Computed values

formula; case; functional; remark; result
pristine CoSi₂(111) terminated by a complete Si–Co–Si triple layer; "Cl atom (bonded to Al, and to Si of the surface; one of 2 alike) of intact adsorbed AlMeCl2, coverage 0.91 × 10¹⁴ cm⁻²"; RPBE ΔSCF on r2SCAN+rVV10 geometries; "not checked against measurements; at best metastable, as a reacted form is lower"; core-level Cl 2p3/2 binding-energy shift (relative to Cl bonded to Al in gaseous AlMeCl2, after adding the adsorbate-free surface's work function) -1.73 eV
pristine Co(0001); "Cl atom (bonded to 3 Co of the surface; one of 2 alike) of the adsorbed product of the step SiH2Cl* → SiH2* + Cl* (earlier: SiH2Cl2 dissociates at its bond to Cl), coverage 1.19 × 10¹⁴ cm⁻²"; r2SCAN ΔSCF on r2SCAN+rVV10 geometries; "not checked against measurements; the product may have lower forms"; "Cl 2p3/2 BE shift (after adding the work function of the surface without adsorbates, reference: Cl attached to Si in SiH₂Cl₂ vapor) -2.80 eV; Cl 2p3/2 BE shift, initial-state part (adsorbate-free surface WF added, reference: Cl bonded to Si in gas-phase SiH₂Cl₂) 0.58 eV; Cl 2p3/2 BE shift due to final-state effects, referenced to Cl bound to Si in SiH₂Cl₂ vapor (WF of the adsorbate-free surface added to the BE) -3.38 eV"
pristine Rh(111); "Cl atom (bonded to 3 Rh of the surface; one of 2 alike) of reacted MoOCl4 (split into Cl2MoO (on Rh) and 2 × Cl (on Rh)), coverage 1.01 × 10¹⁴ cm⁻²"; PBEsol ΔSCF on r2SCAN+rVV10 geometries; "not checked against measurements; other products may be lower"; Cl 2p3/2 BE shift (after adding the work function of the surface without adsorbates, reference: Cl attached to Mo in MoOCl₄ vapor) -1.81 eV
bare Cu(111); "Cl atom (bonded to Ge, and to Cu of the surface; one of 2 alike) of intact adsorbed GeCl2, coverage 1.14 per nm²"; r2SCAN ΔSCF on r2SCAN+rVV10 geometries; "not checked against measurements; at best metastable, as a reacted form is lower"; "Cl 2p3/2 BE shift (after adding the work function of the surface without adsorbates, reference: Cl attached to Ge in GeCl₂ vapor) -2.42 eV; Cl 2p3/2 BE shift, initial-state part (adsorbate-free surface WF added, reference: Cl bonded to Ge in gas-phase GeCl₂) 0.50 eV; Cl 2p3/2 BE shift due to final-state effects, referenced to Cl bound to Ge in GeCl₂ vapor (WF of the adsorbate-free surface added to the BE) -2.92 eV"
clean (1̄11) face of HfO₂ in the monoclinic phase; Cl atom (bonded to Hf of the surface) of reacted NbCl5 (split into Cl4Nb (on Hf and O) and Cl (on Hf)), coverage 0.76 × 10¹⁴ cm⁻²; HSE06 ΔSCF on r2SCAN+rVV10 geometries; "not checked against measurements; other products may be lower"; EB(Cl 2p3/2) minus mean EB of the 5 Cl bonded to Nb in gaseous NbCl₅ -3.24 eV
bare GaAs(110) surface; "Cl atom (in Cl5Si2; bonded to Si; one of 5 alike) of reacted Si2Cl6 (split into Cl5Si2 (on As) and Cl (on Ga)), coverage 0.74 × 10¹⁴ cm⁻²"; r2SCAN ΔSCF on r2SCAN+rVV10 geometries; "not checked against measurements; other products may be lower"; "Cl 2p3/2 XPS chemical shift referenced to the Cl atom bonded to Si in the free Si₂Cl₆ molecule -1.27 eV; Cl 2p3/2 BE shift, initial-state part (reference: Cl bonded to Si in gas-phase Si₂Cl₆) 0.06 eV; final-state term of ΔBE(Cl 2p3/2) vs. gas-phase Si₂Cl₆ (reference Cl bonded to Si) -1.33 eV"
bare α-Al2O3(1-102); "Cl atom (bonded to Hf, and to Al of the surface; one of 3 alike) of intact adsorbed HfCl4, coverage 0.82 per nm²"; PBEsol ΔSCF on r2SCAN+rVV10 geometries; not checked against measurements; Cl 2p3/2 XPS chemical shift referenced to the Cl atom bonded to Hf in the free HfCl₄ molecule -1.75 eV
clean rutile TiO₂(110) surface; Cl atom (bonded to Ti of the surface) of reacted SiMe3Cl (split into C3H9Si (on O) and Cl (on Ti)), coverage 0.87 × 10¹⁴ cm⁻²; PBEsol ΔSCF on r2SCAN+rVV10 geometries; "not checked against measurements; other products may be lower"; Cl 2p3/2 binding energy shift relative to Cl bonded to Si in gas-phase trimethylchlorosilane -1.42 eV
bare Si0.5Ge0.5(100), with buckled dimers (p(2×2)); "Cl atom (bonded to Ta; Cl-Ta 2.31 Å; one of 3 alike) of intact adsorbed TaCl5, coverage 0.82 per nm²"; PBEsol ΔSCF on r2SCAN+rVV10 geometries; "not checked against measurements; one random arrangement of the alloy; partly dissociated, with a bond stretched by over 18%; less sure, as electrons probably drifted into a level that the hole pulls down"; EB(Cl 2p3/2) minus mean EB of the 5 Cl bonded to Ta in gaseous TaCl₅ -1.95 eV
AlN(0001) with 3/4 ML of F (1 ML = one per top-layer Al atom); Cl atom (bonded to Al) of intact adsorbed AlCl3, coverage 1.00 × 10¹⁴ cm⁻²; PBEsol ΔSCF on r2SCAN+rVV10 geometries; "not checked against measurements; the slab has an unscreened polarization field; partly dissociated, with a bond stretched by over 18%; at best metastable, as a reacted form is lower; a bond of the surface opens"; Cl 2p3/2 XPS chemical shift referenced to the Cl atom bonded to Al in the free AlCl₃ molecule -1.15 eV
Si(100)-(2×1), with one NH2 and one H on each dimer, and every NH2 on the same side of the row; "Cl atom (bonded to Si; Cl-Si 2.11 Å; one of 3 alike) of intact adsorbed SiCl4, coverage 0.85 per nm²"; r2SCAN ΔSCF on r2SCAN+rVV10 geometries; not checked against measurements; "Cl 2p3/2 XPS chemical shift referenced to the Cl atom bonded to Si in the free SiCl₄ molecule -3.08 eV; Cl 2p3/2 BE shift, initial-state part (reference: Cl bonded to Si in gas-phase SiCl₄) -1.23 eV; final-state term of ΔBE(Cl 2p3/2) vs. gas-phase SiCl₄ (reference Cl bonded to Si) -1.85 eV"
pristine (0001) facet of hexagonal-phase La₂O₃; Cl atom (bonded to Mo, and to La of the surface) of intact adsorbed MoO2Cl2, coverage 0.83 × 10¹⁴ cm⁻²; PBEsol ΔSCF on r2SCAN+rVV10 geometries; "not checked against measurements; a little less sure, as it converged slowly"; Cl 2p3/2 XPS chemical shift referenced to the Cl atom bonded to Mo in the free MoO₂Cl₂ molecule -3.35 eV